When butanethiol adsorbed on bare CoSi2(111), ending in a Si-Co-Si trilayer (1.10 nm² cell) is calculated with r²SCAN+rVV10, the closest S···Co contact, S of the molecule to Co of the surface is 2.25 Å and the sum of the Bader net atomic charges over the adsorbed molecule is 0.08 e.